polar orthorhombic (Pca21) Hf₀.₇₅Zr₀.₂₅O₂ with Ti on 3.12% of the cation sites, zero external stress, one Hf₂₃Zr₈TiO₆₄ SQS supercell, one domain, index 1 for the long axis and 3 for the polar axis, pointing along P relative to fluorite by r2SCAN+rVV10 => clamped-ion e33 0.64 C/m², ionic contribution to the piezoelectric coefficient e33 -2.19 C/m², clamped-ion elastic modulus C33 447 GPa
cation-codoped polar orthorhombic ZrO₂ containing Ba (3.12% of cation sites) and W (3.12% of cation sites), zero external stress, one Zr₃₀BaWO₆₄ SQS supercell, one domain, index 1 for the long axis and 3 for the polar axis, pointing along P relative to fluorite by r2SCAN+rVV10 => clamped-ion e33 0.65 C/m², ionic contribution to the piezoelectric coefficient e33 -2.75 C/m², clamped-ion elastic modulus C33 415 GPa
Eu-doped polar orthorhombic HfO₂ (Pca2₁) with Eu on 18.8% of cation sites and charge-compensating vacancies on 4.69% of O sites, zero external stress, one Hf₂₆Eu₆O₆₁ SQS supercell, one domain, index 1 for the long axis and 3 for the polar axis, pointing along P relative to fluorite by r2SCAN+rVV10 (remark: the polar phase is strongly distorted; a more distorted form of the stress-free polar phase is lower; functionals disagree widely) => clamped-ion e33 0.39 C/m², ionic contribution to the piezoelectric coefficient e33 -1.80 C/m²
polar orthorhombic (Pca21) Hf₀.₅Zr₀.₅O₂ with Sn on 6.25% of the cation sites, coherently strained (111) film, +2% biaxial, disorder represented by one Hf₁₅Zr₁₅Sn₂O₆₄ quasirandom cell, single ferroelectric domain, 1-axis long, 3-axis parallel to the fluorite-referenced polarization by r2SCAN+rVV10 => clamped-ion e33 0.59 C/m², ionic contribution to the piezoelectric coefficient e33 -2.62 C/m², clamped-ion elastic modulus C33 423 GPa
Ca-doped polar orthorhombic ZrO₂ (Pca2₁) with Ca on 6.25% of cation sites and charge-compensating vacancies on 3.12% of O sites, coherently strained (001) film, +2% biaxial, disorder represented by one Zr₃₀Ca₂O₆₂ quasirandom cell, single ferroelectric domain, 1-axis long, 3-axis parallel to the fluorite-referenced polarization by r2SCAN+rVV10 (remark: the polar phase is strongly distorted; functionals disagree widely) => clamped-ion e33 0.42 C/m², ionic contribution to the piezoelectric coefficient e33 -2.27 C/m²